When WNiP2 (P6_3/mmc, #194) is calculated with r²SCAN, the average imaginary part of the interband relative permittivity (800–2500 nm) is 25. We ran r²SCAN on TaCr3Ga2C2 (P3m1, #156) and found that its average imaginary part of the interband relative permittivity (800–2500 nm) is 35. When Hf3ZrIr12 (P4/mmm) is calculated with r²SCAN, the average imaginary part of the interband relative permittivity (800–2500 nm) is 35. We ran r²SCAN on NbNiCu (Imm2, #44) and found that its average imaginary part of the interband relative permittivity (800–2500 nm) is 32. When La2Ir2Cu (Immm, #71) is calculated with r²SCAN, the average imaginary part of the interband relative permittivity (800–2500 nm) is 28. When Ca3ScHf2As6 (C2/m, #12) is calculated with r²SCAN, the average imaginary part of the interband relative permittivity (800–2500 nm) is 11. When Nb2RhAl3 (P6_3/mmc, #194) is calculated with r²SCAN, the average imaginary part of the interband relative permittivity (800–2500 nm) is 42. When LaMoRuP2 (I-4m2) is calculated with r²SCAN, the average imaginary part of the interband relative permittivity (800–2500 nm) is 26. We ran r²SCAN on Pd2PtCu2Au2 (C2/m, #12) and found that its average imaginary part of the interband relative permittivity (800–2500 nm) is 53. When Pt6CuZn5 (Immm) is calculated with r²SCAN, the average imaginary part of the interband relative permittivity (800–2500 nm) is 18. We ran r²SCAN on TiPd5In2 (I4/mmm) and found that its average imaginary part of the interband relative permittivity (800–2500 nm) is 35. We ran r²SCAN on La3IrIn5 (P-62m) and found that its average imaginary part of the interband relative permittivity (800–2500 nm) is 27. We ran r²SCAN on CaYIr4Ge4 (P4/mmm, #123) and found that its average imaginary part of the interband relative permittivity (800–2500 nm) is 17. We ran r²SCAN on ScRu6As4 (P-6m2) and found that its average imaginary part of the interband relative permittivity (800–2500 nm) is 36. When LaInGe (P3m1, #156) is calculated with r²SCAN, the average imaginary part of the interband relative permittivity (800–2500 nm) is 26. When PdCu4Ag (Cmmm) is calculated with r²SCAN, the average imaginary part of the interband relative permittivity (800–2500 nm) is 29. When Y3ScCSb2 (Immm, #71) is calculated with r²SCAN, the average imaginary part of the interband relative permittivity (800–2500 nm) is 16. We ran r²SCAN on Zr4IrC2 (Cmcm, #63) and found that its average imaginary part of the interband relative permittivity (800–2500 nm) is 42. We ran r2SCAN+rVV10 on Y4Ni3Bi8 (P-4m2, #115) and found that its average imaginary part of the interband relative permittivity (800–2500 nm) is 35. When LaTiRh2Al (I-4m2, #119) is calculated with r²SCAN, the average imaginary part of the interband relative permittivity (800–2500 nm) is 36. We ran r²SCAN on Ti2Ru5SiB2 (P4/mbm, #127) and found that its average imaginary part of the interband relative permittivity (800–2500 nm) is 20. We ran r²SCAN on SrRu2As2 (I4/mmm, #139) and found that its average imaginary part of the interband relative permittivity (800–2500 nm) is 14. When Pt6AgZn (P4/mmm, #123) is calculated with r²SCAN, the average imaginary part of the interband relative permittivity (800–2500 nm) is 54. When La3Zn4Ge4 (C2/m, #12) is calculated with r²SCAN, the average imaginary part of the interband relative permittivity (800–2500 nm) is 25.